First-principles data

RPBE on r2SCAN geometries gives scandium impurity atoms dissolved in Pd2Si (palladium silicide) (space group P-62m, No. 189) (rich limits from the elemental reference phases or the onset of spontaneous vacancy formation, neglecting secondary compound phases) (remark: the same calculation in r2SCAN missed its lab check) an activation energy for Pd-vacancy-mediated diffusion at equilibrium under Pd-rich conditions, referenced to the most stable site of 3.90 eV and a Si-rich equilibrium activation enthalpy of diffusion via V_Pd, with its most stable site as the zero of energy of 1.44 eV.